First-principles data

## CuC8H16S4I [I4]
r2SCAN+rVV10 results
EFG V_zz (Cu): 1.35 ×10²¹ V/m²
EFG asymmetry (Cu): 0.00
Cu NQCC (absolute value): 7.16 MHz
highest NQR transition frequency for Cu: 3.58 MHz
EFG V_zz (S): -22.3 ×10²¹ V/m²
EFG asymmetry (S): 0.69

## silicon monoarsenide [R-3m, rhombohedral]
r2SCAN+rVV10 results
conduction-band effective mass: 0.31 m0